Calculated properties

Task: estimate the HSE result for triclinic Cu2Mn3CrP6O24 (P1).
Answer: theoretical min. direct gap 2.17 eV

Q: What does HSE give for monoclinic SrBF5 (C2/c)?
A: The theoretical min. direct gap is 8.08 eV and the theoretical band gap with SOC is 8.08 eV.

Q: What does HSE give for triclinic TlCsSiS3 (P-1)?
A: The theoretical min. direct gap is 3.49 eV, the theoretical band gap with SOC is 3.22 eV and the theoretical direct band gap with SOC is 3.31 eV.

Task: estimate the HSE result for IrAsP (P21/c).
Answer: theoretical min. direct gap 1.62 eV, theoretical band gap with SOC 0.85 eV and theoretical direct band gap with SOC 1.61 eV

Q: What does HSE give for monoclinic InGeF3 (Cm)?
A: The theoretical min. direct gap is 3.17 eV and the theoretical band gap with SOC is 3.15 eV.

Task: estimate the HSE result for monoclinic C10H16O5 (P21).
Answer: theoretical min. direct gap 5.87 eV and theoretical band gap with SOC 5.87 eV

Q: What does HSE give for rhombohedral BeK2Rb2P2 (R-3m)?
A: The theoretical min. direct gap is 1.79 eV and the theoretical band gap with SOC is 1.69 eV.

Task: estimate the HSE result for Mn2Cm3Sb3O14 (R-3m).
Answer: theoretical min. direct gap 2.27 eV and theoretical band gap with SOC 2.21 eV

Task: estimate the HSE result for Na3U3TaN8 (R-3m).
Answer: theoretical min. direct gap 2.24 eV

Task: estimate the HSE result for monoclinic SnLa2K2S6 (C2/m).
Answer: theoretical min. direct gap 2.55 eV, theoretical band gap with SOC 2.38 eV and theoretical direct band gap with SOC 2.55 eV

Task: estimate the HSE result for orthorhombic zinc(II) oxide (ZnO) (Pnma).
Answer: theoretical min. direct gap 2.58 eV and theoretical band gap with SOC 2.56 eV
In experiments on ZnO (P63mc), the band gap is 3.44 eV (0 K, direct). In experiments on ZnO (phase not stated), the band gap is 3.37 eV (direct, bulk, approximate).

Task: estimate the HSE result for C13H8AuN3S2 (C2).
Answer: theoretical min. direct gap 3.12 eV, theoretical band gap with SOC 3.11 eV and theoretical direct band gap with SOC 3.14 eV

Q: What does r²SCAN+rVV10 give for rhombohedral SnCdLi2Br6 (R3)?
A: The theoretical min. direct gap is 2.97 eV and the theoretical band gap with SOC is 2.79 eV.

Task: estimate the GW (G0W0 from r²SCAN) result for Ag2GaAlO4 (P-3m1).
Answer: theoretical min. direct gap 4.01 eV, quasi-particle pole strength at the valence band top 0.76, QP renormalization factor Z_CBM 0.79, theoretical band gap with SOC 2.48 eV and theoretical direct band gap with SOC 4.00 eV

Q: What does HSE give for C18H12N6O4Zn (C2)?
A: The theoretical min. direct gap is 4.39 eV and the theoretical band gap with SOC is 4.39 eV.

Task: estimate the HSE result for monoclinic SrAu2S4O16 (C2/m).
Answer: theoretical min. direct gap 3.62 eV, theoretical band gap with SOC 3.68 eV and theoretical direct band gap with SOC 3.69 eV